Compound	Symmetry	Functional	Remark	Energy of mixing from CaAg and CaCd in the Pm-3m structure [meV/atom]
Ca2CdAg	P4/mmm	MS-B86bl	doubtful: it includes the strain energy of another functional's geometry	15.67